Calculated properties

formula, space group, method, "calculated band gap on the k-point mesh, which may exceed the true gap (0 if below 0.1 eV) [eV]"
trigonal Li₁₁Gd₂Pb₅, P3̄m1, PBE+U, 0.00
RbK2Mn2O4, Cmcm, PBE+U, 0.13